First-principles data

LAK gives orthorhombic Ga3Pt5 [#65] (structure optimized with r2SCAN, axes chosen so that b > a > c) (remark: the lattice has imaginary phonons at 295 K in one or more functionals) a ballistic-limit conductance per cross-sectional area, current crossing the (001) plane of 0.550 ×10¹⁵ S/m², a ballistic-limit conductance per cross-sectional area, current crossing the (100) plane of 0.649 ×10¹⁵ S/m², a ballistic-limit conductance per cross-sectional area, current crossing the (010) plane of 0.312 ×10¹⁵ S/m², a ballistic-limit conductance per cross-sectional area, current crossing the (110) plane of 0.522 ×10¹⁵ S/m², a ballistic-limit conductance per cross-sectional area, current crossing the (101) plane of 0.557 ×10¹⁵ S/m² and a ballistic-limit conductance per cross-sectional area, current crossing the (011) plane of 0.517 ×10¹⁵ S/m².
B2GP-PLYP-D3(BJ)//ωB97X-D3(BJ) gives the reaction H2SO4(g) + e⁻ → SO2(OH)⁻(g) + OH(g) (parent molecule: sulfuric acid) (remark: not checked against measurements) a 0 K thermochemical threshold energy of 0.53 eV.